{"formula": "TiCo₂Al₃", "sg": "P4/mmm, No. 123", "case": "(110) face, 6.0 Å thin film", "xc": "GGA-PBEsol", "density of states within about 0.2 eV of the Fermi energy [states/eV per atom]": 0.930}
{"formula": "Ag₂TcBr₆", "case": "substitutional Zn on the Ag site (Zn_Ag) in a sheet, substituted fraction x = 1/8", "xc": "r2SCAN meta-GGA", "density of states within about 0.4 eV of the Fermi energy [states/eV per atom]": 0.812}
{"formula": "ZrTi₃MoC₄", "sg": "Cm, No. 8", "xc": "GGA-PBEsol", "density of states within about 0.4 eV of the Fermi energy [states/eV per atom]": 0.449, "energy of mixing ΔE_mix (reference states: Ti₄MoC₄ and Zr₄MoC₄, both in space group I4/m) [meV/atom]": 40.87}
{"formula": "Cd₃InGaO₆", "sg": "R3m, No. 160", "case": "substitutional N on the O site (N_O) (site 5 of 6), doped with 4.17% nitrogen", "xc": "GGA-PBEsol", "M_tot per cell [μ_B]": 0.970, "highest spin magnetic moment among all atomic sites [μ_B]": 0.390}
{"formula": "CaScAu₄", "case": "(110)-oriented slab, roughly 10 angstroms thick", "xc": "HSE06 hybrid DFT", "workfunction [eV]": 3.58}
{"formula": "Pt₅Cu₃", "sg": "P1, No. 1", "case": "substitutional Co on the Pt site (Co_Pt) (site 4 of 5), substituted fraction x = 1/15", "xc": "PET-OMat-S (machine-learned potential)", "substitution energy [eV]": 0.21}
{"formula": "In₅GaP₃As₃", "sg": "Pm, No. 6", "xc": "HSE06 hybrid DFT", "theoretical widest DOS gap near the Fermi level E_F [eV]": 0.800, "theoretical energy gap between occupied and unoccupied states [eV]": 0.800}
{"formula": "In₅Ga₂As₂Sb₅", "sg": "R3m, No. 160", "case": "neutral Sb vacancy (V_Sb) (site 1 of 5), 42-atom simulation cell", "xc": "GGA-PBEsol", "remark": "doubtful: it relaxed to a cell whose proportions differ from the given one's by over 8%", "density of states within about 0.4 eV of the Fermi energy [states/eV per atom]": 0.138}
{"formula": "Al2PAs", "sg": "I-42d", "case": "(110) surface, 3.9 Å film", "xc": "HSE06 hybrid DFT", "theoretical band gap [eV]": 2.87}
{"formula": "Nb8Mn", "sg": "I4/mmm", "case": "(100) surface, 19.3 Å film", "xc": "GGA-PBEsol", "theoretical band gap [eV]": 0.00}
{"formula": "KH", "sg": "Fm-3m", "case": "neutral K interstitial, 32-atom cell", "xc": "r2SCAN meta-GGA", "maximum host-atom displacement [Å]": 0.576}
{"formula": "ScNbGe", "sg": "I4/mmm, No. 139", "xc": "HSE06 hybrid DFT", "density of states within about 0.2 eV of the Fermi energy [states/eV per atom]": 0.760}
{"formula": "InGaNSb", "sg": "Pmn21", "xc": "GGA-PBEsol", "remark": "without LO-TO splitting", "highest phonon wavenumber at q = 0 (without LO–TO splitting) [cm-1]": 540}
{"formula": "Co₂Pd", "sg": "P-62m, No. 189", "case": "(10-10) face, 15.5 Å thin film", "xc": "MEAM (force field)", "surface energy per unit area [J m-2]": 2.08}
{"formula": "ordered Cd₀.₂Zn₀.₈O", "sg": "I-4, No. 82", "case": "(100) face, 11.0 Å thin film", "xc": "r2SCAN meta-GGA", "theoretical band gap [eV]": 1.07}
{"formula": "FeCo₂Pt₅Ni₂", "sg": "P4/mmm, No. 123", "case": "(110) face, 3.8 Å thin film", "xc": "HSE06 hybrid DFT", "remark": "doubtful: the cells may be in different spin or electronic states, so their differences needn't come from the stated change", "workfunction [eV]": 5.09}